{"formula": "rhombohedral Sc4Pt3Ga", "sg": "R-3m, #166", "case": "(11-20)-oriented surface, 11.6 Å thick film", "xc": "PBEsol", "density of states within about 0.2 eV of the Fermi level [states/eV per atom]": 0.614}
{"formula": "RuNi2Cu2Al5", "case": "(110) thin film, ≈8-Å-thick layer, indices in the ordered crystal's lattice basis", "xc": "BEEF-vdW", "density of states within about 0.2 eV of the Fermi level [states/eV per atom]": 0.411}
{"formula": "tetragonal FeCo2Pt", "sg": "P4mm, #99", "case": "(110)-oriented surface, 7.4 Å thick film", "xc": "optB86b-vdW", "density of states within about 0.2 eV of the Fermi level [states/eV per atom]": 1.106, "spin polarisation near the Fermi level [%]": -57.12, "largest spin moment on one atom [μB]": 2.891}
{"formula": "orthorhombic NbW4Mo", "sg": "Cmm2, #35", "case": "(010)-oriented surface, 13.4 Å thick film", "xc": "HISS", "density of states within about 0.2 eV of the Fermi level [states/eV per atom]": 0.457}
{"formula": "tetragonal Zr4TiIn5", "sg": "P4/mmm, #123", "case": "(110)-oriented surface, 8.7 Å thick film", "xc": "r2SCAN+SOC", "density of states within about 0.2 eV of the Fermi level [states/eV per atom]": 0.971}
{"formula": "cubic Ag3Te", "sg": "Pm-3m, #221", "xc": "PBEsol", "density of states within about 0.2 eV of the Fermi level [states/eV per atom]": 0.230, "mean Fermi velocity [10⁵ m/s]": 10.43}
{"formula": "tetragonal CaRh2Si2", "sg": "I4/mmm, #139", "case": "(100)-oriented surface, 4.0 Å thick film", "xc": "SCAN+rVV10", "remark": "doubtful", "density of states within about 0.2 eV of the Fermi level [states/eV per atom]": 0.554}
{"formula": "orthorhombic Ti2Ru", "sg": "Cmcm, #63", "case": "(110)-oriented surface, 8.9 Å thick film", "xc": "r2SCAN+SOC", "density of states within about 0.2 eV of the Fermi level [states/eV per atom]": 0.916}
{"formula": "florenskyite (TiFeP)", "case": "(001)-oriented surface, 13.4 Å thick film", "xc": "r2SCAN", "remark": "doubtful", "density of states within about 0.2 eV of the Fermi level [states/eV per atom]": 0.490, "spin polarisation near the Fermi level [%]": 9.18, "largest spin moment on one atom [μB]": 2.627}
{"formula": "Pd3Ag4", "sg": "Immm", "case": "(100) surface, 4.2 Å film", "xc": "r2SCAN", "remark": "doubtful", "density of states within about 0.2 eV of the Fermi level [states/eV per atom]": 0.461}
{"formula": "tetragonal LaPtAlSi2", "sg": "I4mm, #107", "case": "(100)-oriented surface, 13.0 Å thick film", "xc": "HISS", "density of states within about 0.2 eV of the Fermi level [states/eV per atom]": 0.216}
{"formula": "orthorhombic BaMgAg", "sg": "Pnma, #62", "case": "(001)-oriented surface, 17.9 Å thick film", "xc": "TM", "remark": "doubtful", "density of states within about 0.2 eV of the Fermi level [states/eV per atom]": 0.759}
{"formula": "tetragonal CaAu2Si2", "sg": "I4/mmm, #139", "case": "(100)-oriented surface, 10.8 Å thick film", "xc": "PBEsol", "density of states within about 0.2 eV of the Fermi level [states/eV per atom]": 0.418}
{"formula": "tetragonal Sc5GeTe4", "sg": "I4/m, #87", "case": "(100)-oriented surface, 18.2 Å thick film", "xc": "BEEF-vdW", "density of states within about 0.2 eV of the Fermi level [states/eV per atom]": 0.613}
{"formula": "In5Se", "sg": "Cm", "case": "(010) surface, 5.8 Å film", "xc": "SOGGA", "remark": "doubtful", "density of states within about 0.2 eV of the Fermi level [states/eV per atom]": 0.358}
{"formula": "Hf3Zr2CN4", "sg": "I4mm", "xc": "r2SCAN", "density of states within about 0.2 eV of the Fermi level [states/eV per atom]": 0.282, "shear modulus (Hill average) [GPa]": 173.1, "Young's modulus (Hill average) [GPa]": 426.7, "elastic constant C11 [GPa]": 485.8, "elastic constant C12 [GPa]": 192.0, "elastic constant C13 [GPa]": 122.7}
{"formula": "tetragonal Zr2Co2Au", "sg": "P4/mbm, #127", "case": "(100)-oriented surface, 3.4 Å thick film", "xc": "r2SCAN+rVV10", "density of states within about 0.2 eV of the Fermi level [states/eV per atom]": 0.744, "spin polarisation near the Fermi level [%]": 5.16, "largest spin moment on one atom [μB]": 1.433}
{"formula": "monoclinic PtPd2Au", "sg": "C2/m, #12", "case": "(11-20)-oriented surface, 8.3 Å thick film", "xc": "PBEsol", "density of states within about 0.2 eV of the Fermi level [states/eV per atom]": 1.673}
{"formula": "Ni3Ga2Al", "sg": "P-3m1", "case": "(11-20) surface, 8.1 Å film", "xc": "r2SCAN+rVV10", "density of states within about 0.2 eV of the Fermi level [states/eV per atom]": 0.493}
{"formula": "tetragonal Hf4NiAl", "sg": "P4/mcc, #124", "case": "(101)-oriented surface, 4.1 Å thick film", "xc": "PBEsol", "density of states within about 0.2 eV of the Fermi level [states/eV per atom]": 1.081}
{"formula": "monoclinic RuNi4Al5", "sg": "C2/m, #12", "case": "(100)-oriented surface, 11.8 Å thick film", "xc": "TM", "density of states within about 0.2 eV of the Fermi level [states/eV per atom]": 0.438}
{"formula": "Sc2MnRh3", "sg": "Cmmm", "case": "(010) surface, 19.7 Å film", "xc": "PBEsol", "density of states within about 0.2 eV of the Fermi level [states/eV per atom]": 0.488, "spin polarisation near the Fermi level [%]": 15.78, "largest spin moment on one atom [μB]": 3.776}
{"formula": "tetragonal LaRh2B2N", "sg": "I4/mmm, #139", "case": "(100)-oriented surface, 9.7 Å thick film", "xc": "PBEsol", "density of states within about 0.2 eV of the Fermi level [states/eV per atom]": 0.303}
{"formula": "L12 FePd3", "case": "(311)-oriented surface, 6.9 Å thick film", "xc": "AM05", "density of states within about 0.2 eV of the Fermi level [states/eV per atom]": 0.772, "spin polarisation near the Fermi level [%]": -45.86, "largest spin moment on one atom [μB]": 3.432}